Computed values

With r2SCAN+rVV10, we obtain for the band of the symmetric In-O stretch of OH bonded to In (mixed with the bend of OH bonded to In and Si; one mode per cell) at the reacting site before the step In-O-H* + HfCl4 → In-O-HfCl3* + HCl (earlier: InMe3 binds at O-H and loses Me as CH4, then H2O replaces the grafted group's Me with OH, releasing CH4 (twice)) on Q³ α-cristobalite SiO$_{2}$(101) surface (4.9 SiOH nm⁻²) (1.6 nm² supercell) a mean length of the stretching bonds of 2.015 Å and a Cartesian force constant between the bond's two atoms (along the bond) of 14.6 eV/Å².
Calculations on the band of the antisymmetric C-H stretch of CH3 bonded to Si (6 modes per cell) at the reacting site after the step N-H* + SiMe3(NMe2) → N-SiMe3* + HNMe2 on β-Si$_{3}$N$_{4}$(10-10) surface terminated with 4.5 NH$_{2}$ and 4.5 NH per nm² (1.3 nm² supercell) with r2SCAN+rVV10 (remark: the product may have lower forms) yield a mean length of the stretching bonds of 1.094 Å and a Cartesian force constant between the bond's two atoms (along the bond) of 30.0 eV/Å².
With r2SCAN+rVV10, we obtain for the band of the Ge-C stretch of CH3 bonded to Ge (one mode per cell) at the reacting site after the step SiH3CH3(g) → SiH3* + CH3* (at the two atoms of one dimer (bare Ge and bare Ge)) on otherwise H-covered Si(001)-2×1 (2.4 nm² cell) (remark: the product may have lower forms) a mean length of the stretching bonds of 1.969 Å and a Cartesian force constant between the bond's two atoms (along the bond) of 11.5 eV/Å².